DFT results

reaction HOCO(g) + e⁻ → CO⁺(g) + OH(g) + 2e⁻, parent molecule: hydroxyformyl radical; CCSD(T)//ωB97X-D3(BJ) (remark: not checked against measurements); reaction threshold energy from thermochemistry at 0 K 14.95 eV
Si-alloyed polar Pca2₁ HfO2 with Si on 6.25% of cation sites, coherent with the (001) plane of the polar phase at -2% biaxial strain, in its own most stable orientation, one SQS supercell (Hf30Si2O64); r²SCAN (remark: not checked against measurements); energy relative to the polar orthorhombic Pca2_1 film 0.0 meV per formula unit
aqueous conversion of [TeCl2(OH)2(H2O)] (distorted square pyramidal, singlet) to [TeCl2(OH)2] (seesaw, singlet), equation balanced using liquid H2O; r2SCAN-D4/SMD//B3LYP-D4 with no outer waters (remark: not checked against measurements); standard Gibbs energy difference (products − reactants) at 25 °C -2.1 kJ/mol
alpha-Al2O3, substitutional Mg impurity at the Al site paired with the O vacancy, charge 0, spin 1/2, about C1 symmetry, nucleus: Mg with 5 O at 1.94 to 2.08 Å, part of the defect, 3.28 Å from the atom with the most spin; HSE; e²qQ/h for ²⁵Mg 13.1 MHz; nuclear quadrupole coupling asymmetry η 0.31; Voronoi spin population of the atom 0.176 electrons; Ns↑ − Ns↓ in the atom's PAW sphere 0.009 electrons; site-projected net spin of p character (PAW sphere) 0.012 electrons; atomic d spin population ρd (PAW sphere) 0.004 electrons
a free-standing (010) film of 3 cation layers cut from polar orthorhombic (Pca21) ZrO2, polar axis c, bare; r2SCAN+rVV10 (remark: not checked against measurements; it may have no barrier to the lower form; only metastable; the k-mesh can miss a band edge); IP (surface with the higher vacuum level) 7.35 eV; ionization energy of the surface with the lower vacuum level 7.03 eV; electron affinity Eea of the termination with the higher vacuum energy 3.59 eV; χ (surface with lower E_vac) 3.27 eV; calculated electronic band gap (counting any surface states) 3.8 eV
gas-phase dissociative electron attachment e⁻ + GaMe(SiMe3) → Ga(SiMe3) + CH3⁻; CCSD(T)//ωB97X-D3(BJ) (remark: not checked against measurements); reaction threshold energy from thermochemistry at 0 K 1.72 eV
BPSG (Si28B6P4O75 model, Si:B:P = 14:3:2), one CO2 molecule, at the bottleneck of one simulation cell, in a ring of 8 Si, 1 B, 2 P and 11 O atoms, centered 1.85 Å from the nearest atom of the unperturbed glass, shortest contact C–O 2.52 Å; rev-vdW-DF2 on r2SCAN+rVV10 geometries (remark: not checked against measurements; the glass is a bond-switching model); permeation activation energy EP (maximum along the most favorable pathway through the glass, measured from the free gas) 0.51 eV; activation energy for diffusion, from the most stable site to the top of the easiest path through the glass 0.77 eV
hydroxylated monoclinic HfO2(-111), with 2.3 terminal OH and 2.3 bridging OH per nm², band of the rock of CH3 bonded to Si (the highest in wavenumber of 3 such; 3 modes per cell) at the reacting site after the step O-H* + SiMe3(NMe2) → O-SiMe3* + HNMe2, 1.3 nm² cell; r2SCAN+rVV10 (remark: the product may have lower forms); portion of the band attributable to the stated motion 71 %
a-InGaZnO4 (cooling rate 3 K/ps), O atom (bonded to 3 Ga; 2.72 Å from the defect) at interstitial H (charge +1; as a hydroxyl; nearest metals In at 2.3 Å, Zn at 2.4 Å, Zn at 2.4 Å, Ga at 2.7 Å and In at 2.8 Å); r²SCAN (remark: such values missed their lab check; a learned potential made the glass; includes a lasting rearrangement of the glass); ¹⁷O QCC (C_Q) 5.10 MHz; asymmetry parameter of the nuclear quadrupole interaction 0.54
rock-salt MgO, substitutional P impurity at the Mg site, net charge +3 e; r²SCAN; isotropic on-site force constant of P 32.8 eV/Å²
amorphous InGaZnO_x (In/Ga/Zn molar ratio 3/1/2), In atom (bonded to 6 O at 2.09 to 2.29 Å), pristine, quenched model 1; r2SCAN with semicore states (remark: such values missed their lab check, which had only other elements; a learned potential made the glass); C_Q (e²qQ/h) of ¹¹⁵In -154 MHz
bare Ir(111) slab, Cl atom (bonded to 3 Ir of the surface) of reacted GeCl4 (split into Cl3Ge (on Ir) and Cl (on Ir)), surface concentration Γ = 0.98 nm⁻²; r2SCAN ΔSCF on r2SCAN+rVV10 geometries (remark: not checked against measurements; other products may be lower); Cl 2p3/2 binding energy plus the adsorbate-free surface's work function minus the 2p3/2 binding energy of Cl bonded to Ge in gaseous GeCl4 -2.20 eV; initial-state contribution to the chlorine 2p3/2 chemical shift from chlorine bonded to germanium in GeCl4 vapour, corrected by adding the adsorbate-free substrate's work function 1.22 eV; core-hole screening part of the Cl 2p3/2 CLS relative to Cl bonded to Ge in an isolated GeCl4 molecule, with the pre-adsorption surface work function added to the binding energy -3.42 eV
RhSi [No. 198], free-standing 0.75 nm diameter [111] nanowire, 28 atoms per unit cell, composition Rh14Si14; r²SCAN; N_broken/N_bulk for bonds no longer than 2.98 Å in the ideal cut 36 %; fraction of atoms with CN < CN_bulk in the ideal bulk-truncated structure 93 %
Si(100)-(2×1), with one F on each dimer atom, N atom (bonded to 2 H and N, and to Si of the surface) of intact adsorbed N2H4, coverage 0.85 per nm²; r2SCAN ΔSCF on r2SCAN+rVV10 geometries; N 1s XPS binding energy referred to the vacuum level of the surface before adsorption and calibrated to a single measured peak 407.23 eV
the gas-phase reaction Rh(EtCp)(cod) + H2 → RhH(cod) + EtCpH, cod: 1,5-cyclooctadiene; PBE0-D3(BJ) (remark: not checked against measurements); ΔH_rxn at 298 K 205.5 kJ/mol; reaction entropy at 298 K and 1 bar 84 J/(mol K)
reaction MoH2(Cp)* → MoH2* + (Cp)* on Mo(321); RPBE//rev-vdW-DF2 (remark: the barrier may be far too high, as the path may not begin at the reactant's lowest pose; DFT didn't follow the whole path); activation energy (Ea) relative to the adsorbed reactant state 1.20 eV